First-principles data

1. a free-standing (010) film of 6 cation layers cut from polar orthorhombic (Pca21) HfO2, polar axis c, with 2 H2O taken up on each face per 26 Å² cell: r²SCAN+rVV10 (remark: not checked against measurements) mid-film polar off-centering as a proportion of bulk, measured along the bulk off-centering direction 106 %, absolute in-plane polar displacement of the cations with respect to the anions at mid-film 0.306 angstrom, magnitude of the relative cation–anion displacement along the surface normal in the middle of the slab 0.000 angstrom
2. c-[C(CH2CH3)(O)CHCHCHCH]* + O* → c-[C(CH2CH3)(O)CHCCHCH]* + OH* on Ir(211): r²SCAN+rVV10//rev-vdW-DF2 (remark: the same calculation in rev-vdW-DF2 missed its lab check) activation energy relative to the separately adsorbed reactants 2.20 eV
3. antiparallel bilayer of GaSe-type AlTe on InSe with its upper layer shifted 1/6 of the cell's long diagonal from AbbA AccA stacking, sites lettered from the bottom, anions in capitals, strained to a common lattice, AbbA BaaB is at 1/3: r²SCAN+rVV10 (remark: not checked against measurements) energy relative to AbbA BaaB stacking 50.19 meV per unit cell, interlayer distance between facing atomic planes 3.777 angstrom, Δφ (electrostatic potential in vacuum, above minus below) 80.6 mV
4. monoclinic Nb12O29 (C2/m): RPBE//rev-vdW-DF2 (remark: not checked against measurements; has imaginary modes; open d shells are described poorly without a U) free energy of formation at 200 °C from solid niobium and O2 gas at 1 bar, with harmonic phonons -2.190 eV atom⁻¹, free energy of formation at 300 °C from solid niobium and O2 gas at 1 bar, with harmonic phonons -2.126 eV atom⁻¹, free energy of formation at 400 °C from solid niobium and O2 gas at 1 bar, with harmonic phonons -2.063 eV atom⁻¹
5. clean Cu(111), reaction Ru(chd)(CO)3 → Ru(CO)3* + chd* (Ru(chd)(CO)3 = tricarbonyl(1,3-cyclohexadiene)ruthenium), A = 0.88 nm² per cell: RPBE//r²SCAN+rVV10 (remark: not checked against measurements) E(adsorbed products) − E(separated reactants), with the surface annealed 1.09 eV
6. reaction Ti(CH3CH(CH3)O)3(NH)* → Ti(CH3CH(CH3)O)2(NH)* + CH3CH(CH3)O* on N/Ti-terminated TiN(100): optB88-vdW//rev-vdW-DF2 (remark: this method puts whole depositions too far uphill) reaction energy E_rxn, non-interacting separate adsorbates 1.00 eV
7. gaseous HfCpBr⁻, anion of: bromo(cyclopentadienyl)hafnium: ωB97M-V//ωB97X-D3(BJ) multiplicity of the electronic ground state 2
8. monoclinic Al3N4Y (Cm), Co-on-Al substitution, alloy with ordered site occupancy, 2a crystallographic site with 4 adjacent nitrogen atoms, 1.96 Å away on average: r2SCAN on-site magnetic moment of Co in the +1 charge state, integrated over the PAW sphere 2.85 μB, on-site magnetic moment of Co in the 0 charge state, integrated over the PAW sphere 2.74 μB, on-site magnetic moment of Co in the -1 charge state, integrated over the PAW sphere 2.48 μB, on-site magnetic moment of Co in the -2 charge state, integrated over the PAW sphere 1.98 μB
9. In_Hf near the a-HfO2/a-InGaZn4O7 interface, site in the amorphous HfO2 film, 0.7 Å off interface 1, CN = 5 (O): HISS (remark: one site in one model; the same calculation in HSE06 missed its lab check) (+1/-1) charge transition level above the a-InGaZn4O7 VBM 2.06 eV
10. gas-phase reaction AlHEt2 → AlHEt + Et: a collision-limit estimate on r²SCAN-D4//PBE0-D3(BJ) (remark: not checked against measurements) log10 of the upper limit to the high-pressure-limit rate constant (s⁻¹) at 200 °C -12.3, log10 of the upper limit to the high-pressure-limit rate constant (s⁻¹) at 300 °C -6.7, log10 of the upper limit to the high-pressure-limit rate constant (s⁻¹) at 400 °C -2.8
11. gaseous (cyclopentadienyl)tris(dimethylamido)titanium (TiCp(NMe2)3), N atom (bonded to 2 C and Ti; one of 3 alike), isolated molecule: r²SCAN on r²SCAN+rVV10 geometries N Bader charge (ground state) -1.24 e, N Bader charge (core-hole state, incl. hole charge) -1.19 e, difference between the highest and lowest initial-state N 1s shifts of like atoms 0.17 eV
12. Cl-covered Si(001)-2×1, strained by +3.0% in its plane, reaction H2(g) + Cl* → H* + HCl(g) (exchange with a surface group; the two bonds swap partners) at a surface Si atom, 2.51 nm² cell: transition-state theory on rev-vdW-DF2//r²SCAN+rVV10 (remark: not checked against measurements) lg(r/s⁻¹) per free surface site, gas → TS, 1 Torr, 400 °C -9.4, lg(r/s⁻¹) per free surface site, gas → TS, 1 Torr, 600 °C -6.3, lg(r/s⁻¹) per free surface site, gas → TS, 1 Torr, 800 °C -4.3, lg(r/s⁻¹) per free surface site, gas → TS, 1 Torr, 1000 °C -2.9
13. gas-phase dissociative ionization e⁻ + Mo(NtBu)(NH2) → Mo(NtBu) + NH2⁺ + 2 e⁻: ωB97M-V//ωB97X-D3(BJ) (remark: not checked against measurements; a ground state's spin is unsure) reaction threshold energy from thermochemistry at 0 K 15.08 eV
14. NiAl(110) slab with Al/Ni termination and an Al(CH3) adsorbate layer, in-plane cell area 0.94 nm²: r²SCAN+rVV10//rev-vdW-DF2 (remark: not checked against measurements) E_form per adsorbate (mean, 7.5 nm⁻², reference states Al(s), CH4(g), H2(g)) -0.40 eV, E_form per adsorbate (mean, 8.5 nm⁻², reference states Al(s), CH4(g), H2(g)) -0.34 eV, E_form per adsorbate (mean, 9.6 nm⁻², reference states Al(s), CH4(g), H2(g)) -0.10 eV
15. amorphous gallium zinc oxide with an atomic Ga:Zn ratio of 1:5, O atom (bonded to 4 Zn; 4.00 Å from the defect) at an O vacancy holding two H (charge +2; as one H on metal and a hydroxyl; the missing O was bonded to 4 Zn; nearest metals Zn at 2.1 Å, Zn at 2.2 Å, Zn at 2.3 Å, Zn at 2.8 Å and Zn at 3.7 Å): LAK on r²SCAN geometries (remark: such values missed their lab check; a learned potential made the glass) C_Q(¹⁷O) 1.24 MHz
16. 3C-CSi (F-43m), Re-on-Si substitution, μ_i = μ_i(pure element) for every species: rev-vdW-DF2 with HSE06 band edges (remark: not checked against measurements) midgap formation energy 4.18 eV, thermodynamically stable charge state at E_F = E_VBM + E_g/2 1 e
17. gas-phase reaction SiCpCl3 → SiCl3 + Cp: ωB97M(2)//PBE0-D3(BJ) (remark: not checked against measurements) ΔH_diss(298 K) of the bond 326.2 kJ mol⁻¹
18. short-circuited Mo(110)/Pca2_1-Hf0.5Zr0.5O2(001)/Mo(110) heterostructure, 8 cation planes thick, ordered alloy, bcc Mo strained to fit the film, abrupt single-domain model, polarization counted from cubic fluorite, with 1/6 O removed for each outermost cation at its top interface, polarized away from the top interface, at the interface that the polarization points toward: r²SCAN+rVV10 (remark: not checked against measurements; the film reconstructed here) interplanar distance from the film's interfacial cation layer to the nearest electrode plane 2.58 angstrom, buckling Δz of the first electrode plane 0.31 angstrom, Bader charge per unit area of the electrode half nearer the interface 0.40 e/nm², mean QTAIM charge of the outermost O atoms in the film -1.26 e, height of the film's outermost O atom relative to its last cation plane 1.07 angstrom
19. octafluorocyclobutane adsorbed on β-Si3N4(0001) with 6.0 F and 6.0 NH per nm², coverage 0.67 per nm², intact: r²SCAN+rVV10 shortest non-bonded adsorbate F to surface H distance 2.23 angstrom, largest C-F bond length change upon adsorption 0.017 angstrom
20. Ru(0001), with a quarter layer of O in hcp hollows (2×2), surface O atom (bonded to 3 Ru, and to Zr of the adsorbate; 0.1 Å above the adsorbate-free surface's top heavy atom) beside intact adsorbed ZrCp(NMe2)3, coverage 0.99 per nm²: PBEsol ΔSCF on r²SCAN+rVV10 geometries (remark: its lab check passed, but had no case like this) O 1s core-electron binding energy (CEBE) from E_F on a scale anchored to one measured line 530.90 eV
21. amorphous InGaZnO4, O atom (bonded to 1 In, 2 Ga and 1 Zn; 3.44 Å from the defect) at interstitial H (charge +1; as a hydroxyl; nearest metals Zn at 2.2 Å, Ga at 2.4 Å, In at 2.7 Å, Ga at 2.8 Å and In at 2.9 Å): HSE06 on r²SCAN geometries (remark: such values missed their lab check; a learned potential made the glass) C_Q(¹⁷O) -2.58 MHz
22. gas-phase ion-pair dissociation e⁻ + CHFBrI → CHFI⁺ + Br⁻ + e⁻: PBE0-D3(BJ)//ωB97X-D3(BJ) (remark: not checked against measurements) reaction threshold energy from thermochemistry at 0 K 7.61 eV
23. near-interface regular Hf–O bond, a-HfO2 on a-Al2O3, 1.3 Å into the amorphous HfO2 from interface 1, total charge 0, reaction: Hf-O + H2 → Hf-H + H-O: r2SCAN (remark: one path at one site in one model; the bonds that change differ from those named; only H's modes are counted; not checked against measurements) zero-point vibrational energy (ZPVE) correction to the forward barrier height, with H -0.079 eV, change in forward barrier height due to zero-point energy, deuterated -0.056 eV, zero-point energy correction to the reverse barrier for hydrogen -0.123 eV, ZPE correction to the reverse activation energy (D) -0.087 eV, ZPE correction to the reaction energy (H) 0.044 eV, ZPE correction to ΔE_rxn with D in place of H 0.031 eV
24. gaseous silanol (SiH3(OH)), Si atom (bonded to 3 H and O), free gas-phase molecule: PBEsol ΔSCF on r²SCAN+rVV10 geometries Si 2p3/2 binding energy (referenced to the vacuum level, calibrated to one measured line) 107.60 eV, Si 2p3/2 binding energy shift relative to Si bonded to 4 H in gas-phase SiH4 0.50 eV
25. hydroxylated m-ZrO2(-111) with 4.5 bridging OH groups per nm², reaction O-H* + Hf(NEtMe)4 → O-Hf(NEtMe)3* + HNEtMe (first ligand exchange), A = 1.33 nm² per surface cell: rev-vdW-DF2//r²SCAN+rVV10 (remark: r2SCAN+rVV10 missed its lab check on barriers; crowded by its periodic images) ΔE‡ (from the adsorbed state) 0.22 eV, transition-state energy relative to the separated reactants -1.50 eV, E_a,rev (from adsorbed products) 0.90 eV
26. CH2NH2* → CH2* + NH2* step on the Ni-terminated (100) facet of δ-Ni2Si, indexed with b < a < c: RPBE//rev-vdW-DF2 (remark: not checked against measurements) reaction energy E_rxn, non-interacting separate adsorbates -0.17 eV
27. bare α-Al2O3(0001), ordered monolayer of the amine C12H27N (R-NH2 → RNH2*, R = dodecyl), 5.11 molecules per nm², 1 per cell: optB88-vdW on rev-vdW-DF2 geometries (remark: this kind of calculation missed its lab check; such changes were mostly too negative) work function change upon coating (vacuum level shift, no band bending) -3.71 eV
28. bcc Mo symmetric tilt GB (Σ = 33, boundary plane (714), rotation axis [11-2]): r2SCAN site-to-nucleus distance of the largest interstitial site 2.18 angstrom
29. aqueous conversion of [Sc(C2H5O7P2)(OH)(H2O)3]⁻ (distorted octahedral, singlet, ligand bound by 2 phosphoryl O, protonated at alcohol O and phosphoryl O) to [Sc(C2H4O7P2)(H2O)4]⁻ (octahedral, singlet, ligand bound by 2 phosphoryl O, protonated at alcohol O), balanced by liquid water; ligand, in any protonation state: 1-hydroxyethane-1,1-diphosphonate: r²SCAN-D4/SMD//B3LYP-D4 with no outer waters (remark: not checked against measurements) standard Gibbs energy change at 25 °C 11.7 kJ mol⁻¹
30. In-Ga-Zn oxide (amorphous, 4:1:1 metal atomic ratio), O atom (neighbours Ga at 1.94 Å (which has 4 O), Ga at 1.98 Å (3 O), In at 2.23 Å (6 O), In at 2.41 Å (5 O); 1.71 Å from the defect) at an O vacancy (charge 0; the missing O was bonded to 1 In and 2 Ga; nearest metals Ga at 1.4 Å, In at 1.9 Å, Ga at 2.0 Å, In at 3.5 Å and In at 3.6 Å): LAK with a full core hole on r²SCAN geometries (remark: such values missed their lab check; a learned potential made the glass) chemical shift of the O K absorption edge onset vs. the same atom with the defect absent 0.17 eV, O K-edge XAS centroid shift vs. the same atom in the defect-free structure -0.29 eV
31. Al(NH2)⁺ + Cl + 2e⁻ channel in electron ionization of gaseous AlCl(NH2): r²SCAN-D4//ωB97X-D3(BJ) (remark: not checked against measurements) reaction threshold energy from thermochemistry at 0 K 11.83 eV
32. GaN, N-site vacancy, spin state with total moment 0 μB for defect charge +3 and 1 μB for defect charge +2: HISS (remark: one charge is never the lowest (negative U)) ΔQ in the one-dimensional configuration coordinate diagram (+3/+2) 3.70 amu^½ Å, maximum atomic displacement between charge states +3 and +2 0.21 angstrom